crystal & system & functional & remark & ¹⁷O quadrupolar coupling constant C_Q [MHz] \\
\hline
InGaZnO$_{4}$ in the amorphous phase & O atom (bonded to 3 In and 1 Ga; 2.95 Å from the defect) at interstitial H (charge -1; as a hydroxyl; nearest metals Ga at 2.5 Å, Ga at 2.7 Å, In at 2.7 Å, Zn at 2.7 Å and Ga at 2.8 Å) & LAK on r2SCAN geometries & such values missed their lab check; a learned potential made the glass; it may ionize in a larger cell; metals trap two of the electrons, and in HSE06 such forms are almost never as stable as charge +1; includes a lasting rearrangement of the glass & 1.54 \\